Simulation summary

We ran r2SCAN+rVV10 on RhC4N3 (Fmmm) and found that its net moment is 0.00 μB/atom.
We ran DFT-PBE on alpha-Na2MgPb and found that its net moment is 0.00 μB/atom.
When CdV2O2Cl4 (P21/c) is calculated with r2SCAN+rVV10, the net moment is 0.00 μB/atom.
When Li2CoOS (P4/mmm) is calculated with DFT-r2SCAN, the net moment is 0.00 μB/atom.
We ran r2SCAN+rVV10 on SrCuAs (P6_3/mmc) and found that its net moment is 0.00 μB/atom.
We ran DFT-r2SCAN on PdCrTe2 (P-3m1) and found that its net moment is 0.00 μB/atom.
When BaRh2Sb2 (I4/mmm) is calculated with r2SCAN+rVV10, the net moment is 0.00 μB/atom.
When Lu3Rh2In4 (P-6) is calculated with DFT-PBE, the net moment is 0.00 μB/atom.
We ran HSEsol on Li4GeSe4 (P-43m) and found that its net moment is 0.00 μB/atom.
When K3FeTe2O9 (P6_3/mmc) is calculated with DFT-HSE06, the net moment is 0.00 μB/atom.
We ran r2SCAN+rVV10 on Rb4SnSeCl4 (P21/m) and found that its net moment is 0.00 μB/atom.
When Cs2CuInBr6 (R-3m) is calculated with r2SCAN+rVV10, the net moment is 0.00 μB/atom.
When TiNbFe3Al (P63mc) is calculated with DFT-r2SCAN, the net moment is 0.69 μB/atom.
We ran DFT-r2SCAN on Rh4PbAs3 (Imm2) and found that its net moment is 0.00 μB/atom.
We ran DFT-r2SCAN on CaGaN (P4/nmm) and found that its net moment is 0.00 μB/atom.
When K3Fe4O8 (P-4) is calculated with r2SCAN+U, the net moment is 0.07 μB/atom.